Calculations on trigonal ordered Mg0.5Cd0.5I2 (space group P-3m1, trigonal) with r2SCAN+rVV10 yield an elastic shear modulus of 10 GPa and a Young's modulus of 25 GPa. Calculations on orthorhombic FeSb2 (space group Pnnm, orthorhombic) with DFT (PBEsol) yield an elastic shear modulus of 84 GPa and a Young's modulus of 205 GPa. Calculations on tetragonal TlCuCd2Sb2Se2S4 (space group I-4, tetragonal) with r2SCAN meta-GGA yield an elastic shear modulus of 13 GPa and a Young's modulus of 33 GPa. With r2SCAN meta-GGA, we obtain for tetragonal Cu2ZnSiSe4 (space group I-4, tetragonal) an elastic shear modulus of 32 GPa and a Young's modulus of 83 GPa. Calculations on triclinic Zr12O23 (space group P1, triclinic) with r2SCAN meta-GGA yield an elastic shear modulus of 85 GPa and a Young's modulus of 216 GPa. With r2SCAN+rVV10, we obtain for tetragonal ZnSiAs2 (space group P-4m2, tetragonal) an elastic shear modulus of 48 GPa and a Young's modulus of 119 GPa. Calculations on triclinic Cu2(BF4)F3 (space group P-1, triclinic) with r2SCAN+U+rVV10 yield an elastic shear modulus of 17 GPa and a Young's modulus of 43 GPa. Calculations on trigonal MnAl2Sb2Te (space group P3m1, trigonal) with r2SCAN+rVV10 yield an elastic shear modulus of 22 GPa and a Young's modulus of 58 GPa. Calculations on trigonal KNb2O4F2 (space group P3_221, trigonal) with r2SCAN meta-GGA yield an elastic shear modulus of 74 GPa and a Young's modulus of 189 GPa. Calculations on rhombohedral ordered Mg0.25Zn0.75TiO3 (space group R3, rhombohedral) with r2SCAN meta-GGA yield an elastic shear modulus of 80 GPa and a Young's modulus of 212 GPa. Calculations on orthorhombic CsRb2TaTe4 (space group Pnma, orthorhombic) with r2SCAN+rVV10 yield an elastic shear modulus of 8 GPa and a Young's modulus of 19 GPa. Calculations on tetragonal GaTiSbO6 (space group P4_2nm, tetragonal) with r2SCAN+U yield an elastic shear modulus of 114 GPa and a Young's modulus of 292 GPa. Calculations on Na6Zn5Mo11N22 (space group P3m1) with DFT (PBEsol) yield an elastic shear modulus of 97 GPa and a Young's modulus of 249 GPa. With r2SCAN meta-GGA, we obtain for trigonal CaTa2O6 (space group P-31m, trigonal) an elastic shear modulus of 55 GPa and a Young's modulus of 143 GPa. With r2SCAN+rVV10, we obtain for Ca2YS3 (space group P-3m1) an elastic shear modulus of 51 GPa and a Young's modulus of 125 GPa. Calculations on rhombohedral Sr6Nb7O21 (space group R-3, rhombohedral) with r2SCAN+rVV10 yield an elastic shear modulus of 101 GPa and a Young's modulus of 260 GPa.